compound  space group  case  theory  remark  result
H₄CdCN₂OCl₂  P1̄  oxygen-site selenium, 1 in 4  rVV10  -  avg. dopant–NN distance 1.901 Å; volume change per atom 4.770 %
Ag2 Se4 Te1  Pbam  selenium-site phosphorus (2-fold site), 1 in 16  r2SCAN meta-GGA  -  avg. dopant–NN distance 2.150 Å
β-Sr₂SiO₄  -  oxygen-site germanium (site 3 of 4), 1 in 16  HSE06 hybrid DFT  doubtful: a label or description may not fit the structure that was computed  avg. dopant–NN distance 2.081 Å
AgBC4N4  P-43m  Cl substituting for N, 1 in 16  HSE06 hybrid DFT  -  avg. dopant–NN distance 1.678 Å; volume change per atom 0.761 %
lanthanum zinc oxide (La₂ZnO₄)  P1̄  oxygen-site sulfur (site 4 of 4), 1 in 16  HSE06 hybrid DFT  -  avg. dopant–NN distance 2.163 Å; volume change per atom 2.504 %
cesium potassium indium chloride (CsK₂InCl₆)  R3  chlorine-site fluorine (site 1 of 2), 1 in 18  HSE06 hybrid DFT  -  avg. dopant–NN distance 2.096 Å; volume change per atom -0.741 %
Cr1 F5 K2 O1  Cmcm  fluorine-site sulfur (site 2 of 3), 10% S  r2SCAN meta-GGA  -  avg. dopant–NN distance 2.289 Å; volume change per atom 16.36 %
Cl6 I1 Rb1  C2/m  chlorine-site bromine (site 1 of 2), 1 in 24  DFT (PBEsol)  -  avg. dopant–NN distance 2.618 Å
Rb2AgCoCl6  Fm-3m  O substituting for Cl, 1 in 24  r2SCAN meta-GGA  -  avg. dopant–NN distance 1.623 Å
BaMnS2O8  R-3  H substituting for O (3-fold site), 1 in 32  r2SCAN meta-GGA  doubtful: a label or description may not fit the structure that was computed  avg. dopant–NN distance 1.596 Å
barium selenide (BaSe₃)  Pc  selenium-site bismuth (site 3 of 3), 1 in 24  DFT (PBEsol)  -  avg. dopant–NN distance 2.650 Å; volume change per atom -1.034 %
gadolinium vanadium oxide (GdVO₄)  I4₁/amd  oxygen-site silicon, 12.5% Si  DFT (PBEsol)  doubtful: the cells may differ in a second way, such as a distortion that only some of them made, so their differences needn't come from the stated change  avg. dopant–NN distance 1.747 Å